First-principles data

Q: What does r2SCAN give for HfTiSi₂S₈ (I4̄m2, No. 119) (ε_[100] = -1.5%, uniaxial)?
A: The lowest ω_opt(Γ) (< 0 if imaginary) is -54.11 cm⁻¹, the mean high-frequency relative permittivity is 9.625 and the orientationally averaged refractive index in the long-wavelength limit is 3.103.